DFT results

- gaseous CClBr2, name: dibromochloromethyl radical: ωB97M-V without VV10//ωB97X-D3(BJ) (remark: not checked against measurements) mean static electronic polarizability volume α′ 10.6 Å3
- Al₆Re (space group Cmcm, No. 63), v_Al center, Wyckoff site with multiplicity 8 and point symmetry m..: RPBE + dilute-defect thermodynamics with r2SCAN vibrations (remark: the same calculation in r2SCAN missed its lab check on diffusion in compounds) lg cd at thermal equilibrium, 400 °C, stoichiometric material, cd per lattice site -8.4, log10 ceq (per lattice site) at 400 °C, Al-rich by 0.2 at.% -9.4, log10 ceq (per lattice site) at 400 °C, Re-rich by 0.2 at.% -7.1
- polar orthorhombic (Pca21) ZrO2 with La on 6.25% of the cation sites and compensating vacancies on 1.56% of the O sites, (001) film at +3% biaxial strain, one quasi-random Zr30La2O63 cell: r2SCAN+rVV10 volume per cation 36.08 Å3, mean polar off-site displacement of the anion sublattice from fluorite 0.224 Å, σ∥ (mean in-plane stress, tensile positive) 9.6 GPa
- Si₀.₅Ge₀.₅(100)-(2×1):H with one H per dimer atom, reacted butanal (turned into C4H9O (with H from the slab, on Si)), θ = 0.82 nm⁻²: r2SCAN on r2SCAN+rVV10 geometries (remark: one random arrangement of the alloy; other products may be lower) E_vac(with adsorbate) − E_vac(without adsorbate) -0.12 eV
- bare W(110) slab, HfI4 adsorbed on a full inhibitor layer of ethanol (bound by EtOH → C2H5O* + ½ H2; 6.7 per nm²), surface cell area 1.48 nm²: transition-state theory on r2SCAN+rVV10 (remark: not checked against measurements; with estimated vibrations) kB T² d ln k_des/dT for molecular desorption at 250 °C 0.50 eV, log10 of the frequency factor for molecular desorption in s⁻¹ at 250 °C 17.8, log10 k_des (k_des in s⁻¹) for desorption of the intact molecule at 150 °C 11.8, log10 k_des (k_des in s⁻¹) for desorption of the intact molecule at 250 °C 13.0
- Mo(PF₂)₂(PF₃)/Mo(110) adsorption system: rev-vdW-DF2 (remark: a ligand is bound by another atom than usual; some starts fell apart, so it may be short-lived) total net Bader charge summed over the adsorbate atoms -1.37 e, work function shift on adsorption at 1 adsorbate per 1.75 nm² 0.46 eV, highest harmonic vibrational frequency of the adsorbate 782 cm⁻¹
- the gas-phase dissociative electron attachment e⁻ + HOCl → OH + Cl⁻: ωB97M-V//ωB97X-D3(BJ) (remark: not checked against measurements) thermochemical onset at 0 K -1.21 eV
- O at the Σ17 (410)[001] symmetric tilt grain boundary in fcc Cu, one solute atom per 0.79 nm²: DFT-PBEsol (remark: only its sign in r2SCAN was checked against measurements) Δ(2γ_int) per solute atom in the Rice-Wang model, solute in the as-cleaved position (negative = embrittling) -1.04 eV